First-principles data

compound; space group; case; method; result
Co3Ti2Si; P63/mmc; -; DFT (PBEsol); net spin moment 0.0 μB per atom
Cs2Sc9Te12; P-31m; -; r2SCAN+rVV10; "modulus of rigidity 20 GPa; Young's modulus 51 GPa"
CrAu4Al; Pmmm; -; DFT (r2SCAN); net spin moment 0.0 μB per atom
In6KSbAs4Te2; P-4m2; -; DFT (r2SCAN); net spin moment 0.0 μB per atom
Li4Mg24Zn8Hf3O40; P1; -; DFT (r2SCAN); K0 157 GPa
SbO2(OH)·H2O; P21; -; r2SCAN+rVV10; volume per atom 8 Å³ per atom
FeB; Cmcm; (111) surface, slab: large; learned potential, on a structure that it relaxed and DFT didn't; ΔE_O* (MLFF energy and relaxation, not DFT-relaxed) -0.48 eV
HfBi12O20; I23; -; DFT (r2SCAN); K0 60 GPa
SnPbPt6; I4/mmm; -; DFT (r2SCAN); net spin moment 0.0 μB per atom
In3Pt2; P-3m1; -; DFT (r2SCAN); formation enthalpy -0.6 eV per atom
CdLa2BaSe5; I4/mcm; (1 1 2) facet; r2SCAN+rVV10; ionization potential 5.5 eV
Sn4In8Zn3TcP16; P-4m2; -; DFT (r2SCAN); formation enthalpy -0.3 eV per atom